First-principles data

1. loss of one H atom from adsorbed NH$_3$ to the surface, forming NH$_2$* and H*, on Si-terminated NiSi$_2$(111): harmonic transition-state theory on r2SCAN+rVV10//rev-vdW-DF2 (remark: the same calculation in rev-vdW-DF2 missed its lab check on barriers) log10 of the rate constant of the forward reaction in s⁻¹ at 200 °C 3.9, log10 of the rate constant of the forward reaction in s⁻¹ at 300 °C 5.3, log10 of the rate constant of the forward reaction in s⁻¹ at 400 °C 6.3, log10 k$_b$ (s⁻¹ per site, unit coverages) at 300 °C 0.8, base-10 logarithm of the reactive sticking coefficient at 300 °C -2.4
2. a-In-Ga-O (cation ratio In:Ga = 2:1), O atom (neighbours Ga at 1.90 Å (which has 4 O), In at 2.04 Å (4 O), In at 2.21 Å (6 O), In at 2.48 Å (6 O); 3.36 Å from the defect) at an O vacancy (charge +1; the missing O was bonded to 3 In and 1 Ga; nearest metals In at 1.9 Å, In at 2.1 Å, Ga at 2.2 Å, In at 2.7 Å and Ga at 3.3 Å): LAK on r2SCAN geometries (remark: not checked against measurements; a learned potential made the glass; this form is never the stable one in HSE06) ¹⁷O a$_{iso}$ -45.7 MHz, smallest-magnitude principal component of the oxygen-17 hyperfine interaction -35.8 MHz, intermediate-magnitude principal value of the ¹⁷O hyperfine tensor -36.1 MHz, largest-magnitude ¹⁷O A-tensor principal component -65.1 MHz
3. Ru at the Σ3 symmetric tilt boundary with (111) boundary plane and [1$\bar{1}$0] tilt axis in fcc Rh, area per solute atom of 0.75 nm²: GGA-PBEsol (remark: the same calculation in r2SCAN missed its lab check) ΔE$_{seg}$ for the most stable segregation site, bulk Rh substitutional reference (negative = attractive) -0.02 eV
4. amorphous Si$_3$N$_4$ with 4.3×10¹⁴ cm⁻² NH$_2$ and 4.3×10¹⁴ cm⁻² NH, reaction N-H* + Hf(OtBu)4 → N-Hf(OtBu)3* + tBuOH (Hf(OtBu)4 = tetrakis(tert-butoxo)hafnium), 2.33 nm² surface unit cell, gas-phase pressure of 10 Pa: transition-state theory on r2SCAN+rVV10 (remark: this method missed its lab check on sticking probabilities; its edge-sharing tetrahedra may be unusually reactive; one patch of a glass that a learned potential made; the slab has a lower form) base-10 logarithm of the per-site net rate in s⁻¹ at 150 °C, assuming no competing reactions 4.0, base-10 logarithm of the per-site net rate in s⁻¹ at 250 °C, assuming no competing reactions 2.7, base-10 logarithm of the per-site net rate in s⁻¹ at 350 °C, assuming no competing reactions 1.1, base-10 logarithm of the per-site net rate in s⁻¹ at 450 °C, assuming no competing reactions 0.1